compound & space group & theory & density of states within about 0.4 eV of the Fermi level [states/eV per atom] \\
\hline
monoclinic CoNi3Si8 & #12 & DFT (r2SCAN) & 0.154 \\